surface reaction Al(N(CH₃)₂)2(ads) → Al(N(CH₃)₂)(ads) + N(CH₃)₂(ads) on Al₃Sc(111) with Al/Sc termination
functional: rev-vdW-DF2
Al-N distance in the transition state (breaking bond): 3.09 Å
magnitude of the transition state's imaginary frequency (rigid slab): 55 cm-1
net Bader charge on the adsorbate in the transition state: -0.56 e
zero-point correction to the forward barrier: -0.06 eV

reaction Al(N(CH3)2)2* → Al(N(CH3)2)* + N(CH3)2* on Al-terminated γ-TiAl(110)
functional: rev-vdW-DF2
Al-N distance in the transition state (breaking bond): 3.39 Å
magnitude of the transition state's imaginary frequency (rigid slab): 58 cm-1
net Bader charge on the adsorbate in the transition state: -0.92 e
zero-point correction to the forward barrier: -0.06 eV

the reaction Al(N(CH3)2)* → Al* + N(CH3)2* on Al-terminated θ-CuAl2(001)
functional: rev-vdW-DF2
Al-N distance in the transition state (breaking bond): 3.24 Å
magnitude of the transition state's imaginary frequency (rigid slab): 50 cm-1
net Bader charge on the adsorbate in the transition state: -0.60 e
zero-point correction to the forward barrier: -0.05 eV

N(CH₃)₃ loss from AlH₂(N(CH₃)₃)* to give AlH₂* + N(CH₃)₃* on Al₃Ti(110) (Al-terminated)
functional: rev-vdW-DF2
Al-N distance in the transition state (breaking bond): 3.05 Å
magnitude of the transition state's imaginary frequency (rigid slab): 44 cm-1
net Bader charge on the adsorbate in the transition state: -0.56 e
zero-point correction to the forward barrier: -0.04 eV

N(CH₃)₃ loss from AlH(N(CH₃)₃)* to give AlH* + N(CH₃)₃* on Al₃Ta(110) (Al-terminated)
functional: rev-vdW-DF2
Al-N distance in the transition state (breaking bond): 3.13 Å
magnitude of the transition state's imaginary frequency (rigid slab): 54 cm-1
zero-point correction to the forward barrier: -0.05 eV

reaction Al(N(CH3)2)2(iPr-amd)* → Al(N(CH3)2)2* + iPr-amd* on Al/Co-terminated CoAl(110), iPr-amd: N,N'-diisopropylacetamidinate
functional: rev-vdW-DF2
Al-N distance in the transition state (breaking bond): 2.47 Å
magnitude of the transition state's imaginary frequency (rigid slab): 50 cm-1
net Bader charge on the adsorbate in the transition state: -0.39 e
zero-point correction to the forward barrier: -0.07 eV

reaction Al(CH3CH(CH2)CH3)(Me-amd)* → Al(CH3CH(CH2)CH3)* + Me-amd* on Al-terminated RuAl(100), Me-amd: N,N'-dimethylacetamidinate
functional: rev-vdW-DF2
Al-N distance in the transition state (breaking bond): 2.96 Å
magnitude of the transition state's imaginary frequency (rigid slab): 51 cm-1
net Bader charge on the adsorbate in the transition state: -1.31 e
zero-point correction to the forward barrier: 0.01 eV

reaction Al(Me-amd)* → Al* + Me-amd* on Ir(111), Me-amd: N,N'-dimethylacetamidinate
functional: rev-vdW-DF2
Al-N distance in the transition state (breaking bond): 2.64 Å
magnitude of the transition state's imaginary frequency (rigid slab): 131 cm-1
net Bader charge on the adsorbate in the transition state: 0.95 e
zero-point correction to the forward barrier: 0.02 eV